Calculated properties

We ran r²SCAN on BaSn2Bi (space group #63) and found that its mass density is 7.15 g cm⁻³, its crystal binding energy relative to isolated atoms is 3.18 eV/atom and its density of states at the Fermi level is 0.468 per eV per atom.